DFT results

Q: What does HSE06 on r2SCAN geometries give for an O atom (bonded to 2 In and 2 Zn; to 1 In and 3 Zn without the defect; 3.02 Å from the defect) at interstitial H (charge -1; as H on metal; nearest metals Zn at 1.6 Å, Zn at 1.7 Å, Ga at 3.7 Å, In at 3.8 Å and Zn at 3.9 Å) in a-InGaZnO₄ at a low density of 4.75 g/cm³ (remark: such values missed their lab check; a learned potential made the glass; usually not the lowest form at this charge; includes a lasting rearrangement of the glass)?
A: The ¹⁷O NMR quadrupolar coupling parameter C_Q is 2.05 MHz.